## a single Ir adatom on Pt(111) under 1.5% of biaxial tension
transition-state theory on r²SCAN+rVV10 with PBEsol's prefactor results
remark: not checked against measurements; functionals disagree on its spin; the slab's magnetism may be an artefact
per-path rate constant for hopping in the lowest-barrier direction at 25 °C: 4500 s⁻¹
per-path rate constant for hopping in the lowest-barrier direction at 100 °C: 280000 s⁻¹
per-path rate constant for hopping in the lowest-barrier direction at 250 °C: 3e+07 s⁻¹
per-path rate constant for hopping in the lowest-barrier direction at 400 °C: 4e+08 s⁻¹

## Sn monomer on Pd(111)
transition-state theory on r²SCAN+rVV10 with PBEsol's prefactor results
remark: this method missed its lab check on barriers; the slab's magnetism may be an artefact
per-path rate constant for hopping in the lowest-barrier direction at 25 °C: 7.8e+09 s⁻¹
per-path rate constant for hopping in the lowest-barrier direction at 100 °C: 2.3e+10 s⁻¹
per-path rate constant for hopping in the lowest-barrier direction at 250 °C: 8.1e+10 s⁻¹

## a single Sb adatom on bare RuAl(110)
transition-state theory on rev-vdW-DF2 results
remark: the same calculation in r2SCAN+rVV10 missed its lab check on barriers
per-path rate constant for hopping in the lowest-barrier direction at 25 °C: 9.7 s⁻¹
per-path rate constant for hopping in the lowest-barrier direction at 100 °C: 1900 s⁻¹
per-path rate constant for hopping in the lowest-barrier direction at 250 °C: 740000 s⁻¹
per-path rate constant for hopping in the lowest-barrier direction at 400 °C: 2.1e+07 s⁻¹

## individual Ge atom on an uncovered TaC(100) substrate
transition-state theory on rev-vdW-DF2 with r²SCAN+rVV10's prefactor results
remark: the same calculation in r2SCAN+rVV10 missed its lab check on barriers
per-path rate constant for hopping in the lowest-barrier direction at 25 °C: 1600 s⁻¹
per-path rate constant for hopping in the lowest-barrier direction at 100 °C: 99000 s⁻¹
per-path rate constant for hopping in the lowest-barrier direction at 250 °C: 1.1e+07 s⁻¹
per-path rate constant for hopping in the lowest-barrier direction at 400 °C: 1.5e+08 s⁻¹